Calculated properties

| compound | case | method | remark | mean polar off-centring of titanium along the a axis [Å] | mean Ti polar displacement ⟨u_b⟩ [Å] | mean polar off-centring of titanium along the c axis [Å] |
|---|---|---|---|---|---|---|
| TiO₂ in the rutile structure with La on 1 of the Ti sites and F on 1 of the O sites in 16 formula units | lowest arrangement found, stress-free, space group Cm, the ideal rutile cell's axes a ≤ b | GGA-PBEsol | not checked against measurements; the rutile cell is partly reconstructed; the rutile cell can't hold a distortion that may lower it; undoped rutile TiO2 comes out much too soft; includes local shifts around the defects | 0.050 | 0.023 | 0.000 |
| rutile-type TiO₂ | (100) film clamped to the lattice of IrO2, space group Pnn2, the ideal rutile cell's axes | r2SCAN+rVV10 | not checked against measurements; undoped rutile TiO2 comes out much too soft | 0.000 | 0.000 | 0.212 |
| rutile TiO2 with 1 Y for Ti and 1 interstitial H in 8 formula units | lowest arrangement found, stress-free, space group P1, the ideal rutile cell's axes a ≤ b | r2SCAN+rVV10 | not checked against measurements; undoped rutile TiO2 comes out much too soft; includes local shifts around the defects | 0.078 | 0.049 | 0.012 |
| rutile-based superlattice of TiO₂ and SnO₂ layered parallel to the (100) plane | 2 and 2 cation planes in turn, stress-free, space group Pc, the ideal rutile cell's axes | DFT-LDA | not checked against measurements; undoped rutile TiO2 comes out much too soft | 0.000 | 0.008 | 0.132 |